formula	case	functional	remark	adsorption-induced change in cell dipole moment, positive with the positive end outward [e Å]	adsorption-induced work function change [eV]	ZPVE contribution to the adsorption energy [eV]	harmonic adsorption entropy at 250 °C and 1 bar [J/(mol K)]
bare TiN(100)	1,2-ethanedithiol adsorbed, 1.16 nm² cell	r2SCAN+rVV10	its electronic state is in doubt	0.44	-0.70	0.04	-175